| Crystal | Space group | System | Theory | Remark | Near-Fermi-level density of states (DOS, window half-width ≈ 0.4 eV) [states/eV per atom] |
|---|---|---|---|---|---|
| InPd3 | #221 | substitutional Be impurity at the Pd site (Be_Pd), substitution level 1/24 | r²SCAN | - | 0.528 |
| SnRu2Cr | #166 | substitutional vanadium impurity at the Cr site, substitution level 1/8 | MGGAC | doubtful: the average over energy may be far from the value at the Fermi level itself, and can even change the other way | 0.440 |
| Ga3IrMg3Ge2 | #157 | substitutional Sn impurity at the Ge site (Sn_Ge), substitution level 1/6 | vdW-DF2 | - | 0.333 |
| MoTiW2S8 | #156 | - | HSE12s | - | 0.089 |
| IrGa4Al | I4/mcm | - | vdW-DF3-opt1 | - | 0.360 |
| Hf2RuSi2 | P4/mbm | neutral Hf vacancy, 30-atom cell | GGA-PBEsol | - | 0.439 |
| Ru2SrGeP | #107 | - | HSE | - | 0.351 |
| D022 NbAl3 | I4/mmm | Zn substituting for Nb, 1 in 9 | SCAN+rVV10 | - | 0.208 |